{"formula": "tetragonal platinum monosulfide", "case": "+0.75% shear, axes [001] and [100]", "xc": "MGGAC", "calculated smallest direct gap [eV]": 1.240, "lab value": "unstrained PtS (P42/mmc): optical gap 0.8 eV (298 K)"}
{"formula": "Au2AgZn", "sg": "R-3m", "xc": "DFT (PBEsol)", "elastic constant C13 [GPa]": 114.0, "elastic constant C33 [GPa]": 215.8, "elastic constant C44 [GPa]": 31.38, "Drude plasma energy (mean over directions) [eV]": 8.130, "Drude plasma energy (in the basal plane) [eV]": 7.897, "Drude plasma energy (along c) [eV]": 8.579}
{"formula": "TaNbMn", "sg": "Imma", "case": "in the TaVMn lattice", "xc": "HSE12", "remark": "doubtful: it relaxed to a cell whose proportions differ from the given one's by over 8%", "density of states within about 0.2 eV of the Fermi level [states/eV per atom]": 0.334}
{"formula": "RbNaCdO2", "sg": "C2/m", "xc": "DFT (r2SCAN)", "calculated band gap [eV]": 1.46}
{"formula": "Ca3MgO", "sg": "Pm-3m", "xc": "DFT-LDA", "remark": "without LO-TO splitting", "highest zone-center phonon [cm-1]": 261}
{"formula": "CaMgIn", "sg": "P4/nmm", "case": "at p = 3 GPa", "xc": "hybrid DFT (HSE06)", "volume [Å³/atom]": 26.3}
{"formula": "ordered PbSnSeS0.5Te0.5", "sg": "Cm", "case": "under biaxial strain of +3% in the (001) plane", "xc": "hybrid DFT (HSE06)", "remark": "doubtful: the cells may differ in a second way, such as a distortion that only some of them made, so their differences needn't come from the stated change", "lowest optical phonon at the zone centre (negative if imaginary) [cm⁻¹]": -45.60}
{"formula": "Pt2SSe3", "sg": "Cm", "case": "at 2 GPa", "xc": "DFT-LDA", "calculated band gap [eV]": 0.00}
{"formula": "FePdCu2", "sg": "P4mm", "xc": "DFT-LDA", "density of states within about 0.2 eV of the Fermi level [states/eV per atom]": 0.656, "mean Fermi velocity [10⁵ m/s]": 3.969, "spin polarisation near the Fermi level [%]": -46.21, "largest spin moment on one atom [μB]": 2.656}
{"formula": "RbCsAg3AuP2", "sg": "Cm", "xc": "optB86b-vdW", "volume [Å³/atom]": 31.8}
{"formula": "Na2ZnCl4 (sodium tetrachlorozincate)", "sg": "Cmmm", "xc": "DFT (PBEsol)", "static dielectric constant": 6.9}
{"formula": "Y3Zn2CdIn6", "sg": "C2/m", "case": "+1% uniaxial strain along [010]", "xc": "DFT (r2SCAN)", "density of states within about 0.4 eV of the Fermi level [states/eV per atom]": 0.336, "energy relative to the unstrained cell [meV/atom]": 0.725, "uniaxial stress, positive in tension [GPa]": 1.023}